- NH2/NH-terminated amorphous Si3N4 (4.3 NH2/nm², 4.3 NH/nm²), reaction [C9H21NO3Si]H* + Ru(EtCp)2 → [C9H21NO3Si]Ru(EtCp)* + EtCpH (Ru(EtCp)2 = bis(ethylcyclopentadienyl)ruthenium) at a full inhibitor layer of (3-aminopropyl)triethoxysilane (bound by APTES → SiC9H22NO3* + H*; 1.7 per nm²), 1.16 nm² of surface per supercell: r2SCAN+rVV10 (remark: a spectator ligand has slipped on or left its metal; an unconfirmed saddle; one patch of a glass that a learned potential made; the reference layer relaxed to a lower form; the slab has a lower form) Bader charge of the reacting N atom at the transition state -1.60 e, Bader charge of the reacting H atom at the transition state 0.03 e, Bader charge of the reacting Ru atom at the transition state 0.84 e, Bader charge of the reacting C atom at the transition state -0.13 e
- clean (110) surface of tungsten, reaction C4H4N* + H2O → pyrrole + OH* at a full inhibitor layer of pyrrole (bound by pyrrole → C4H4N* + ½ H2; 4.7 per nm²), 1.48 nm² of surface per supercell: r2SCAN+rVV10 Bader charge of the reacting N atom at the transition state -1.19 e, Bader charge of the reacting O atom at the transition state -1.20 e, Bader charge of the reacting H atom at the transition state 0.47 e
- bare TiN(100), reaction [C6H5N]H* + AlH3(NMe3) → [C6H5N]AlH2(NMe3)* + H2 (AlH3(NMe3) = trihydrido(trimethylamine)aluminium) at a full inhibitor layer of aniline (bound by aniline → C6H6N* + ½ H2; 4.5 per nm²), 1.78 nm² cell: r2SCAN+rVV10 Bader charge of the reacting N atom at the transition state -1.51 e, Bader charge of the reacting Al atom at the transition state 2.43 e
- aminated monoclinic HfO2(001), with 3.8 bridging NH2 and 3.8 bridging OH per nm², reaction N-H* + HfCl4 → N-HfCl3* + HCl at a full inhibitor layer of aniline (bound by aniline + NH2* → C6H6N* + NH3; 3.8 per nm²), less one molecule per cell,, 1.06 nm² cell: r2SCAN+rVV10 (remark: the slab has a lower form) Bader charge of the reacting N atom at the transition state -1.56 e, Bader charge of the reacting H atom at the transition state 0.37 e, Bader charge of the reacting Hf atom at the transition state 2.54 e, Bader charge of the reacting Cl atom at the transition state -0.47 e